When Ag2Cr2SnS6 (space group C2/m) is calculated with HSE06 hybrid DFT (remark: doubtful: it includes the strain energy of another functional's geometry), the formation energy is -0.65 eV/atom.

When Cs2AgCoI6 (space group #164) is calculated with DFT (PBEsol), the formation energy is -0.86 eV/atom.

We ran DFT-LDA on Sb2OSTe (space group #12) (remark: doubtful: it includes the strain energy of another functional's geometry) and found that its formation energy is -0.64 eV/atom.

We ran PET-OMat-S (machine-learned potential) on Ti8NiIrCo2 (space group I4/mmm) and found that its formation energy is -0.41 eV/atom.

We ran DFT (PBEsol) on Hf2InB2 (space group #65) and found that its formation energy is -0.66 eV/atom.

When a sheet of ZrBrCl (space group P21/m) (1 layer) is calculated with mBEEF (remark: doubtful: it includes the strain energy of another functional's geometry), the formation energy is -1.63 eV/atom.

We ran r2SCAN-L on Y3Sc3C2 (space group C2) (remark: doubtful: it includes the strain energy of another functional's geometry) and found that its formation energy is -0.30 eV/atom.

We ran r2SCAN+rVV10 on Co6HfZr2Si6 (space group #69) and found that its formation energy is -0.76 eV/atom.

We ran RPA@PBEsol on V3Se2S2 (space group #8) (remark: doubtful: it includes the strain energy of another functional's geometry) and found that its formation energy is -1.03 eV/atom.

When Zr4Cu4Si3GeAs4 (space group I-42m) is calculated with PET-OMat-S (machine-learned potential), the formation energy is -0.61 eV/atom.

When Ta3NbIr5 (space group Imm2) is calculated with r2SCAN meta-GGA, the formation energy is -0.62 eV/atom.

When TaAg8 (space group I4/mmm) is calculated with PET-OMAD-S (machine-learned potential), the formation energy is 0.20 eV/atom.